DFT results

Task: estimate the PBE result for monoclinic RuNiGe2 (space group #4) (under 8 GPa pressure).
Answer: maximum first-shell bond length around ruthenium 2.996 angstrom and volume strain εV -4.385 %

Task: estimate the PBE result for löllingite-type ruthenium diarsenide (biaxial ε∥ = +2%, (001) plane).
Answer: maximum first-shell bond length around ruthenium 2.519 angstrom and strain perpendicular to the (001) plane -0.976 %